Computed values

r²SCAN gives triclinic Ti₂O(PO₄)₂ (space group P-1, no. 2) a static dielectric constant of 9.0. r2SCAN and r2SCAN+rVV10 gives hexagonal Zn₂In₂S₅ (space group P6₃mc, no. 186) a static dielectric constant of 12.4. r2SCAN and r2SCAN+rVV10 gives rhombohedral Bi₂Se₂S (space group R-3m, no. 166) a static dielectric constant of 55.3. r²SCAN predicts that orthorhombic Ba₂BN₂F (space group Pnma, no. 62) has a static dielectric constant of 12.9.